First-principles data

When an Au monomer at a close-packed step on Al(100) is calculated with transition-state theory on r2SCAN+rVV10 (remark: this method missed its lab check on barriers), the k_terrace per path for hopping (T = 25 °C) is 0.0069 s⁻¹, the k_terrace per path for hopping (T = 100 °C) is 5.8 s⁻¹, the k_terrace per path for hopping (T = 250 °C) is 13000 s⁻¹ and the k_terrace per path for hopping (T = 400 °C) is 910000 s⁻¹.
We ran transition-state theory on r2SCAN+rVV10 on a single Fe adatom at a type-A step edge (square microfacet) of Ag(111) (remark: this method missed its lab check on barriers) and found that its k_terrace per path for hopping (T = 25 °C) is 6.9e+10 s⁻¹.
We ran transition-state theory on RPBE with PBEsol's prefactor on an isolated Rh adatom at the B-type step (triangular microfacet) on Pd(111) (remark: the same calculation in r2SCAN+rVV10 missed its lab check on barriers; the adatom is metastable, as it's lower once it enters or rearranges the surface; the slab's magnetism may be an artefact; only a scale, as the barrier is under 3 kT) and found that its k_terrace per path for hopping (T = 100 °C) is 1.7e+11 s⁻¹, its k_terrace per path for hopping (T = 250 °C) is 3.6e+11 s⁻¹ and its k_terrace per path for hopping (T = 400 °C) is 5.4e+11 s⁻¹.
We ran transition-state theory on r2SCAN+rVV10 with PBEsol's prefactor on an Al monomer at a close-packed step on Ta(110) (remark: this method missed its lab check on barriers; the program warned about an electronic state; the slab's magnetism may be an artefact) and found that its k_terrace per path for hopping (T = 25 °C) is 2e+06 s⁻¹, its k_terrace per path for hopping (T = 100 °C) is 3.8e+07 s⁻¹, its k_terrace per path for hopping (T = 250 °C) is 1.1e+09 s⁻¹ and its k_terrace per path for hopping (T = 400 °C) is 6.9e+09 s⁻¹.
We ran transition-state theory on RPBE with r2SCAN+rVV10's prefactor on a single Sb adatom at a type-A step edge (square microfacet) of Ir(111) (remark: the same calculation in r2SCAN+rVV10 missed its lab check on barriers) and found that its k_terrace per path for hopping (T = 25 °C) is 1.4e+07 s⁻¹, its k_terrace per path for hopping (T = 100 °C) is 1.6e+08 s⁻¹, its k_terrace per path for hopping (T = 250 °C) is 2.5e+09 s⁻¹ and its k_terrace per path for hopping (T = 400 °C) is 1.1e+10 s⁻¹.
When an isolated Mg adatom at the B-type step (triangular microfacet) on Pt(111) is calculated with transition-state theory on r2SCAN+rVV10 with PBEsol's prefactor (remark: this method missed its lab check on barriers; the slab's magnetism may be an artefact; only a scale, as the barrier is under 3 kT), the k_terrace per path for hopping (T = 400 °C) is 2.5e+11 s⁻¹.
We ran transition-state theory on r2SCAN+rVV10 with PBEsol's prefactor on an Au monomer at a close-packed step on Nb(110) (remark: this method missed its lab check on barriers; the program warned about an electronic state; the slab's magnetism may be an artefact) and found that its k_terrace per path for hopping (T = 25 °C) is 230000 s⁻¹, its k_terrace per path for hopping (T = 100 °C) is 4.8e+06 s⁻¹, its k_terrace per path for hopping (T = 250 °C) is 1.5e+08 s⁻¹ and its k_terrace per path for hopping (T = 400 °C) is 1e+09 s⁻¹.
We ran transition-state theory on PBEsol on a single Bi adatom at a type-A step edge (square microfacet) of Ru(0001) (remark: the same calculation in r2SCAN+rVV10 missed its lab check on barriers) and found that its k_terrace per path for hopping (T = 25 °C) is 5.1e+09 s⁻¹, its k_terrace per path for hopping (T = 100 °C) is 1.5e+10 s⁻¹ and its k_terrace per path for hopping (T = 250 °C) is 5.3e+10 s⁻¹.